Simulation summary

r²SCAN gives MgNi4Ga3 (R-3m) a ΔE<sub>f</sub> of -0.4 eV atom⁻¹.

r²SCAN gives tetragonal Sr<sub>2</sub>NiNbO<sub>6</sub> (I4/m) a ΔE<sub>f</sub> of -2.7 eV atom⁻¹.

r²SCAN predicts that tetragonal TaCo<sub>4</sub>Ga<sub>3</sub> (I4/mmm) has a ΔE<sub>f</sub> of -0.3 eV atom⁻¹.

r²SCAN predicts that Tl (P63/mmc) has a ΔE<sub>f</sub> of 0.0 eV atom⁻¹.